1. H-terminated 4H-SiC(000-1), reaction SiH4(g) + H* → SiH3* + H2(g) (exchange with a surface group; the molecule's Si atom gives one of its own H atoms to the leaving group, and takes the surface's) at a surface C atom, periodic cell with a 0.98 nm² cross section: HSE06-D3(BJ)//r2SCAN+rVV10 with a ωB97M-V cluster correction (remark: not checked against measurements) reactant adsorption energy (negative if bound) -0.22 eV, E_rxn (non-interacting reactants to non-interacting products) -0.29 eV, ΔE (separated reactants → adsorbed products, before desorption) -0.35 eV, energy required to desorb the gaseous product 0.05 eV
2. amorphous SiO2 surface with a coverage of 4.1 OH/nm², etch step (*O)3SiF + FNO(g) → (*O)2SiF2 + *ONO (FNO breaking the Si-O back bond), site: Si, initial bonds: F 1.58 Å, O 1.60 Å, O 1.61 Å, O 1.63 Å, bond broken: 1.60 Å, cell area: 1.45 nm²: HSE06-D3(BJ)//r2SCAN+rVV10 (remark: not checked against measurements; one patch of a glass that a learned potential made; one site of one small amorphous model; the reference surface relaxed to a lower form; the surface is metastable, as it has a lower form) reactant adsorption energy (negative if bound) -0.38 eV, energy of reaction (infinitely separated reactants to product) 0.14 eV, ΔE_rxn (separated reactants → product, best site found) -1.32 eV
3. Si(111) with one F bonded to every outermost Si atom, etch step (*Si)3Si• + CF4(g) → (*Si)3SiF + CF3(g) (the dangling bond taking F from CF4), lateral cell area of 1.15 nm²: HSE06-D3(BJ)//r2SCAN+rVV10 (remark: not checked against measurements) adsorption energy before reaction (negative if bound) -0.12 eV, energy of the separated products relative to the separated reactants -0.04 eV, reaction energy before product desorption, relative to the separated reactants -0.15 eV, energy change on desorption of the gaseous product 0.11 eV
4. H/Si(001)-(2×1), H-covered everywhere but the reaction site, reaction SbH3(g) → SbH2* + H* (dissociative adsorption) at the two atoms of one dimer (bare Ge and bare Ge), 2.36 nm² slab cell: HSE06-D3(BJ)//r2SCAN+rVV10 with a CCSD(T) cluster correction (remark: not checked against measurements) adsorption energy before reaction (negative if bound) -0.83 eV, E_rxn (product vs. separated reactants) -2.33 eV
5. monoclinic HfO2(-111) ALD starting surface with 2.3 terminal hydroxyls and 2.3 bridging hydroxyls (OH) per nm², reaction O-H* + Si(OEt)4 → O-Si(OEt)3* + EtOH (first ligand exchange), 1.31 nm² slab cell: RPBE//r2SCAN+rVV10 (remark: not checked against measurements) adsorption energy before reaction (negative if bound) 0.66 eV, reaction energy with both reactants and products at infinite separation 0.20 eV, reaction energy for the lowest-energy site found, between separated reactants and separated products -0.34 eV, reaction energy ΔE, separated reactants → adsorbed products (before desorption) 0.24 eV, ΔE_des of the gaseous product -0.04 eV
6. β-Si3N4(0001) with 6.0 NH2 and 6.0 NH per nm², etch step (*N)2(*NH)Si(NH2) + COF2(g) → (*N)2(*NH)SiF + NH2(COF)(g) (COF2 replacing NH2), 1.50 nm² cell: ωB97M-V//r2SCAN+rVV10 with a CCSD(T) cluster correction (remark: not checked against measurements) adsorption energy before reaction (negative if bound) -0.46 eV, energy of the separated products relative to the separated reactants -1.61 eV, reaction energy before product desorption, relative to the separated reactants -2.31 eV, energy change on desorption of the gaseous product 0.70 eV
7. bare germanium (001) wafer surface, 2×1 reconstructed, reaction SiH2Cl2(g) → SiHCl2* + H* (dissociative adsorption) at neighbouring atoms of two dimers in one row (bare Ge and bare Ge), 2.56 nm² slab cell: r2SCAN+rVV10 (remark: not checked against measurements) adsorption energy before reaction (negative if bound) -0.53 eV, E_rxn (product vs. separated reactants) -1.47 eV
8. pristine α-Al2O3(0001), ligand transfer O* + SO2Cl2 → O-SO2Cl* + Cl*, which hands Cl to a top Al atom (originally bonded to 3 O), lateral cell area of 1.37 nm²: ωB97M-V//r2SCAN+rVV10 (remark: not checked against measurements) adsorption energy before reaction (negative if bound) -1.22 eV, product energy with respect to the separated reactants -2.79 eV